Calculated properties

1. polar o-phase (Pca21) Hf0.5Zr0.5O2 (111) film with 6 layers of metal ions and vacuum on both sides, polar axis c, Hf and Zr in alternate planes, bare: r²SCAN+rVV10 (remark: not checked against measurements) polar displacement in the film's middle as a share of the bulk's (along the bulk's direction) 76 %, polar displacement of the cations relative to the anions in the film's middle (in-plane magnitude) 0.224 Å, polar displacement of the cations relative to the anions in the film's middle (toward the positive face) 0.061 Å
2. polar o-phase (Pca21) ZrO2 (100) film with 6 layers of metal ions and vacuum on both sides, polar axis c, with 2 × (O added as a peroxide) on each face per 26 Å² cell: r²SCAN+rVV10 (remark: not checked against measurements) polar displacement in the film's middle as a share of the bulk's (along the bulk's direction) 85 %, polar displacement of the cations relative to the anions in the film's middle (in-plane magnitude) 0.247 Å, polar displacement of the cations relative to the anions in the film's middle (out-of-plane magnitude) 0.000 Å
3. a free-standing (111) film of 2 cation layers cut from polar orthorhombic (Pca21) HfO2, polar axis c, with 1 × (F⁻ added on the positive face and O replaced by F on the negative face) per 45 Å² cell: r²SCAN+rVV10 (remark: not checked against measurements) polar displacement in the film's middle as a share of the bulk's (along the bulk's direction) 87 %, polar displacement of the cations relative to the anions in the film's middle (in-plane magnitude) 0.190 Å, polar displacement of the cations relative to the anions in the film's middle (toward the positive face) 0.170 Å
4. unsupported w-AlN(11-20) film (P6_3mc, 10 cation layers), with 3 H2O taken up on each face per 27 Å² cell: r²SCAN+rVV10 (remark: not checked against measurements) polar displacement in the film's middle as a share of the bulk's (along the bulk's direction) 100 %, polar displacement of the cations relative to the anions in the film's middle (in-plane magnitude) 0.590 Å, polar displacement of the cations relative to the anions in the film's middle (out-of-plane magnitude) 0.000 Å
5. unsupported w-GaN(10-10) film (P6_3mc, 5 cation layers), bare: r²SCAN+rVV10 (remark: not checked against measurements) polar displacement in the film's middle as a share of the bulk's (along the bulk's direction) 101 %, polar displacement of the cations relative to the anions in the film's middle (in-plane magnitude) 0.645 Å, polar displacement of the cations relative to the anions in the film's middle (out-of-plane magnitude) 0.000 Å